DFT results

ωB97M-V/SMD//B3LYP-D4 with no outer waters run on [WO₂Cl(OH)₂(H₂O)]− in water, distorted coordination octahedron, total spin 0 finished: Wiberg bond order from W to Cl = 0.35, lowest Wiberg bond order from W to oxo = 1.62, highest Wiberg bond order from W to oxo = 1.63, Wiberg bond order from W to hydroxide = 0.75, Wiberg bond order from W to water = 0.17
r2SCAN run on InGaZnO₄ in the amorphous state, O atom (bonded to 4 In; 3.94 Å from the defect) at interstitial H (charge -1; as H on metal; nearest metals Ga at 1.6 Å, Zn at 2.0 Å, Ga at 2.8 Å, In at 3.0 Å and Ga at 3.3 Å) (remark: not checked against measurements; a learned potential made the glass; usually not the lowest form at this charge; includes a lasting rearrangement of the glass; without the cell's charged background, about 0.2 eV higher per unit of positive charge; with the core hole its sign may differ) finished: initial-state O 1s binding-energy shift (relative to its element's mean in the defect-free film) = 0.35 eV, initial-state O 1s binding-energy shift (relative to the same atom without the defect) = -0.06 eV
harmonic transition-state theory on rev-vdW-DF2 run on *CHCO + *O → *CCO + *OH on Cu(111) (remark: this method missed its lab check on barriers) finished: log10 of the forward rate constant in s⁻¹ (200 °C, per site at unit coverages) = 8.5, log10 of the forward rate constant in s⁻¹ (300 °C, per site at unit coverages) = 9.3, log10 of the forward rate constant in s⁻¹ (400 °C, per site at unit coverages) = 9.8, log10 of the backward rate constant in s⁻¹ (300 °C, per site at unit coverages) = 4.3
TASK run on a Si dangling bond (backed by three N) near the interface of SiO2 on Si3N4, 6.8 Å into the amorphous Si3N4 from interface 1 (remark: one site in one model; a lower state of another sort isn't counted; the same calculation in HSE06 missed its lab check) finished: transition level above valence band of amorphous Si3N4 (+1/-1) = 3.20 eV
r2SCAN+rVV10 run on Ru(0001) with 4.0 Cl per nm² on its terrace, etch step *RuO + *Cl → RuOCl(g) (the Ru is an adatom, and takes Cl from the terrace), 1.01 nm² cell (remark: a structure isn't fully relaxed; the open-shell product is less sure) finished: zero-point correction to the reaction energy (to the separated products) = -0.04 eV
PBEsol on r2SCAN+rVV10 geometries run on 180° ferroelectric domain wall parallel to (010) in the polar orthorhombic (Pca2_1) phase of Hf₀.₉₂₉Y₀.₀₃₆Nb₀.₀₃₆O₂, Pbca-type wall with reversal of the tetragonal pattern, polar layer facing polar layer, one random supercell of 168 sites (remark: not checked against measurements) finished: wall energy = -40 mJ/m²
r2SCAN with a full core hole run on In-Ga-Zn oxide (amorphous, 5:1:6 metal atomic ratio), O atom (neighbours Zn at 1.94 Å (which has 4 O), In at 2.16 Å (6 O), In at 2.20 Å (5 O)), defect-free, melt-quenched sample 1, broadened by 1 eV, energy scale aligned to the experimental peak of ZnO (remark: such values missed their lab check; a learned potential made the glass) finished: onset of the O K-edge absorption (where the cross-section reaches 0.25 Mb) = 530.95 eV, centroid of the O K-edge absorption (over 528 to 548 eV) = 538.22 eV, peak energy of the O K-edge absorption (1st of 4 peaks) = 532.8 eV, peak energy of the O K-edge absorption (2nd of 4 peaks) = 536.1 eV, peak energy of the O K-edge absorption (3rd of 4 peaks) = 538.7 eV, peak energy of the O K-edge absorption (4th of 4 peaks) = 542.6 eV
r2SCAN on r2SCAN+rVV10 geometries run on aminated monoclinic HfO₂(001) slab with 3.8 NH₂ and 3.8 OH per nm², both in bridge sites, surface Hf atom (bonded to 5 O and N, and to O of the adsorbate; 1.2 Å below the adsorbate-free surface's top heavy atom; one of 2 alike) beside reacted acetylacetone (enol) (split into C5H7O2 (on Hf) and H (on N)), 0.95 nm⁻² coverage (remark: the surface is metastable, as it has a lower form; other products may be lower) finished: Bader charge of Hf (ground state) = 2.63 e, Bader charge of Hf (with the core hole, counting its charge) = 2.78 e, range of the initial-state Hf 4f7/2 shifts over the like atoms (highest less lowest) = 0.22 eV
r2SCAN+rVV10 run on AlN (wurtzite), In content 8.33% of cation sites, (0001) epitaxial film, 0% biaxial strain, alloy modeled by one Al₄₄In₄N₄₈ SQS (remark: not checked against measurements) finished: longitudinal sound speed along c at open circuit = 10.31 km/s
PBEsol run on cubic (zinc blende) AlN with 6.25 cation% substitutional Zn and compensating N vacancies (2.08% of N sites), zero pressure, one Al₄₅Zn₃N₄₇ SQS (remark: the same calculation in HSE06 missed its lab check) finished: computed band gap (counting any defect levels) = 1.09 eV
r2SCAN on HSE06 geometries run on alpha-quartz SiO2 (P3221), Ge on Si's site next to interstitial O, charge +2, spin 1, about C1 symmetry, nucleus: O with 1 O at 1.22 Å and 1 Si at 1.93 Å, 1.22 Å from the atom with the most spin finished: quadrupole coupling eQVzz/h of ¹⁷O = -9.99 MHz, net spin on the atom (in its Voronoi cell) = 0.710 electrons
transition-state theory on rev-vdW-DF2//r2SCAN+rVV10 run on amorphous Al2O3 with 7.2 OH per nm², reaction O-H* + HfCp2Me2 → O-Hf(C5H5)2Me* + CH4 (HfCp2Me2 = bis(cyclopentadienyl)dimethylhafnium), 1.11 nm² cell, gas at 10 Pa (remark: this method missed its lab check on sticking probabilities; one patch of a glass that a learned potential made; the slab has a lower form) finished: log10 of the reverse rate constant in s⁻¹ (250 °C) = -7.7, log10 of the reaction probability per collision (250 °C) = -1.3
r2SCAN+rVV10//rev-vdW-DF2 run on SiH2OC(CH3)(CHC(CH3)(O)) adsorbed on Mo(111) (remark: the same calculation in rev-vdW-DF2 missed its lab check; some starts fell apart, so it may be short-lived) finished: formation energy (against CH4(g), H2O(g), SiH4(g) and H2(g)) = 0.57 eV
scalar-relativistic ωB97M-V run on an isolated pair of neutral Ga and Tc atoms, lowest electronic state found, classical scattering by the repulsive part of the potential, by centre-of-mass energy (remark: not checked against measurements) finished: momentum-transfer cross section (at 100 eV) = 4.24 Å², momentum-transfer cross section (at 300 eV) = 2.64 Å², momentum-transfer cross section (at 1000 eV) = 1.44 Å², momentum-transfer cross section (at 3000 eV) = 0.784 Å²
r2SCAN run on adsorbed Ru atom on Si-terminated RuSi(210) (CsCl type), without reconstruction, thermodynamically most stable termination (remark: not checked against measurements; a lower path may exist; uses lower magnetic states in which it wasn't relaxed; this ideal face wouldn't be stable in equilibrium) finished: Vineyard attempt frequency (across [001]) = 92 THz, magnitude of the saddle's imaginary frequency (across [001]) = 2.7 THz
harmonic transition-state theory on optB88-vdW//rev-vdW-DF2 run on splitting of an adsorbed O₂ molecule into 2 O adatoms on O-precovered Rh(211), initial O coverage 16.9 nm⁻², cell cross-section 1.07 nm^2 (remark: the same calculation in rev-vdW-DF2 missed its lab check on clean surfaces' barriers; the surface itself rearranges; an adsorbed state may be short-lived; the layer has a lower arrangement that the search missed; may include a further rebuilding of the surface; the layer is metastable; the products may have a lower form, or attract) finished: log10 of the backward rate constant in s⁻¹ (300 °C, per site at unit coverages) = 8.6
PBEsol + non-self-consistent spin-orbit coupling on rescaled r2SCAN geometries run on PtSi (Pnma), substrate-free layer, 1.08 nm thick, parallel to the (010) plane, 6 ML, T = 300 K, I ∥ [001] (remark: not checked against measurements) finished: ballistic conductance per width (Fermi level shifted by -0.2 eV) = 2.90 G₀/nm, ballistic conductance per width (Fermi level shifted by -0.1 eV) = 4.28 G₀/nm, ballistic conductance per width (Fermi level shifted by +0.1 eV) = 4.76 G₀/nm, ballistic conductance per width (Fermi level shifted by +0.2 eV) = 4.74 G₀/nm
ωB97M-V//ωB97X-D3(BJ) run on gas-phase ion-pair formation e⁻ + MgCl(NHtBu) → Mg(NHtBu)⁺ (rearranged) + Cl⁻ + e⁻ (remark: not checked against measurements) finished: thermochemical threshold energy at 0 K = 7.89 eV
PW6B95-D3(BJ)//ωB97X-D3(BJ) run on gaseous WCl4 (remark: the singlet is spin-contaminated, so the true gap may be twice this; strong spin-orbit coupling is left out) finished: energy of the singlet relative to the triplet = 30.3 kJ/mol
transition-state theory on optB88-vdW//r2SCAN+rVV10 run on W(110) (clean surface), Mo(C6H6)2 adsorbed on a full inhibitor layer of acetylacetone (enol) (bound by Hacac → C5H7O2* + ½ H2; 2.7 per nm²), less one molecule per cell,, simulation cell cross-section 1.48 nm² (remark: not checked against measurements; a structure isn't fully relaxed; with estimated vibrations) finished: Arrhenius activation energy of molecular desorption (250 °C) = 1.61 eV, log10 of the rate constant of molecular desorption in s⁻¹ (150 °C) = -1.6, log10 of the rate constant of molecular desorption in s⁻¹ (250 °C) = 2.1, log10 of the rate constant of molecular desorption in s⁻¹ (350 °C) = 4.6
HISS run on c-In₂O₃, indium vacancy (V_In), In site with O coordination number 6 and average bond distance 2.19 Å, supercell moment 1 μB for charge 0, 0 μB for charge -1 (remark: one charge is never the lowest (negative U); such values missed their lab check) finished: vertical photoionization energy (electron release from charge -1) = 2.53 eV
r2SCAN run on Al3Sc (Pm-3m), antiphase boundary on (111), with a shift of 1/2[1-10] (remark: rough) finished: expansion normal to the fault = 0.19 Å
r2SCAN run on beta-Si3N4 (P63/m), O on N's site next to a vacancy of N, charge -1, Cs symmetry, atom: the defect's O, with 2 Si as neighbours finished: on-site force constant (stiffest axis, with all other atoms held) = 43.5 eV/Å², on-site force constant (middle axis, with all other atoms held) = 15.4 eV/Å², on-site force constant (softest axis, with all other atoms held) = 7.64 eV/Å²
r2SCAN+rVV10 run on Cu_2 on Si(111):CH₃, one CH₃ per outermost Si atom, most stable cluster geometry obtained, surface reaction not included (remark: this method missed its lab check; may include a change of the surface itself) finished: energy per atom relative to the bulk metal = 2.62 eV, binding energy per atom against free atoms (positive if bound) = 1.52 eV